Calculated properties

Compound & Space group & Case & Method & Energy relative to the unstrained cell [meV/atom] & Mean in-plane stress, positive in tension [GPa] \\
\hline
B8 BaO & - & -3% (11-20) biaxial strain & LDA & 15.55 & -4.030 \\
cesium zinc bismuth fluoride (CsZnBiF₆) & P312 & -1.5% (10-10) biaxial strain & PBEsol & 0.784 & -0.408 \\
silver cadmium aluminum telluride (AgCd₂AlTe₄) & I-42m & +1.5% (001) biaxial strain & LDA & 1.954 & 0.701 \\
NaCl-type CdS & - & +2% (001) biaxial strain, out-of-plane dimension fixed & PBEsol & 8.483 & 3.460 \\